Computed values

1. B2 CoAl(110) surface in Pm-3m, 4.0 Å film: r2SCAN density of states within about 0.2 eV of the Fermi level 1.235 states/eV per atom
2. hafnium titanium nitride (HfTi2N3) in C2/c, (010)-oriented surface, 13.8 Å film: PBEsol density of states within about 0.2 eV of the Fermi level 0.435 states/eV per atom
3. TiTaAl4 in Amm2, (010) surface, 7.8 Å film: PBEsol density of states within about 0.2 eV of the Fermi level 0.507 states/eV per atom
4. Pd in Fm-3m, (111) surface, 20.5 Å film: PBEsol density of states within about 0.2 eV of the Fermi level 2.280 states/eV per atom
5. cerium silver copper germanide (CeAgCuGe2) in I-4m2, (100)-oriented surface, 4.2 Å film: PBE (remark: doubtful) density of states within about 0.2 eV of the Fermi level 1.274 states/eV per atom
6. TaNbN2 in Imm2: vdW-DF-C09 (remark: doubtful) density of states within about 0.2 eV of the Fermi level 0.067 states/eV per atom
7. CoCu intermetallic in P6_3/mmc, (10-10)-oriented surface, 4.3 Å film: PBE density of states within about 0.2 eV of the Fermi level 0.946 states/eV per atom, spin polarisation near the Fermi level -62.80 %, largest spin moment on one atom 1.758 μB
8. EuIn2Bi2 in P-3m1: PBEsol (remark: doubtful) density of states within about 0.2 eV of the Fermi level 0.533 states/eV per atom, spin polarisation near the Fermi level 36.98 %
9. WC-type MoN(11-20) surface, 8.5 Å film: PBEsol density of states within about 0.2 eV of the Fermi level 0.625 states/eV per atom
10. PdAg3, (100) film, about 10 Å thick, with Ni for the outermost Pd: PBE (remark: doubtful) density of states within about 0.2 eV of the Fermi level 0.460 states/eV per atom
11. hcp Cu in P6_3/mmc: PBEsol density of states within about 0.2 eV of the Fermi level 0.322 states/eV per atom, mean Fermi velocity 9.676 10⁵ m/s
12. NbCo2Al intermetallic in P4/mmm, (110)-oriented surface, 7.9 Å film: PW91 density of states within about 0.2 eV of the Fermi level 1.109 states/eV per atom
13. PtNi2 intermetallic, (110)-cut slab, about 8 Å thick ({100} on the underlying cubic axes), with Fe for the outermost Pt: PBEsol density of states within about 0.2 eV of the Fermi level 1.157 states/eV per atom, spin polarisation near the Fermi level -64.02 %, largest spin moment on one atom 3.079 μB
14. L11 PtCu in R-3m, (10-10) surface, 5.5 Å film: vdW-DF-C09 density of states within about 0.2 eV of the Fermi level 0.770 states/eV per atom
15. PbSi2Ge3 in Imm2: PBEsol density of states within about 0.2 eV of the Fermi level 0.067 states/eV per atom
16. InBi intermetallic in F-43m, (110)-oriented surface, 19.4 Å film: r2SCAN (remark: doubtful) density of states within about 0.2 eV of the Fermi level 0.033 states/eV per atom